Computed values

triclinic SiGe3S6Se2 (space group No. 1) | r2SCAN+D3(BJ) | calculated band gap 2.05 eV
monoclinic Zn7Se4S2Te (space group No. 8) | PBEsol | calculated band gap 0.88 eV
monoclinic BaCaAg2Sn2 (space group No. 5) | HSE06 | calculated band gap 0.00 eV
monoclinic PdAlTe4 (space group No. 12), (001) plane strained biaxially by -1.6% | HSE06 | calculated band gap 0.00 eV
trigonal ScTlSnBr6 (space group No. 149), +0.75% uniaxial strain parallel to [1-100] | SCAN0 | calculated band gap 4.46 eV
orthorhombic SrSnAs (space group No. 63) | HSE06 | calculated band gap 0.00 eV
monoclinic Ga4AlP2Sb3 (space group No. 8) | HSE12s | calculated band gap 1.12 eV
tetragonal YAu5As (space group No. 123), at the lattice parameters of YPt5As | PBEsol | calculated band gap 0.00 eV